Formula & System & Functional & Remark & log10 of the equilibrium site occupancy (fraction of sites) by the intact molecule at 250 °C, neglecting reactions \\
\hline
a-HfO2 with an OH site density of 6.7 sites/nm² & HfCl4 adsorbed on a full inhibitor layer of trichloro(propyl)silane (bound by Si(nPr)Cl3 + H* → SiC3H7Cl2* + HCl; 2.5 per nm²), less one molecule per cell,, 1.19 nm² surface unit cell, gas-phase pressure of 10 Pa & transition-state theory on optB88-vdW//r2SCAN+rVV10 & not checked against measurements; one patch of a glass that a learned potential made; with estimated vibrations & 0.0 \\